Within r²SCAN, an O atom (bonded to 2 Ga and 2 Zn; 3.32 Å from the defect) at interstitial H (charge +1; as a hydroxyl; nearest metals Ga at 2.4 Å, In at 2.6 Å, Ga at 2.8 Å, Ga at 2.9 Å and Zn at 3.0 Å) in amorphous InGaZnO4 (remark: such values missed their lab check; a learned potential made the glass; includes a lasting rearrangement of the glass) is found to have a quadrupole coupling C_Q of ¹⁷O of 3.60 MHz and a field-gradient asymmetry η of 0.41.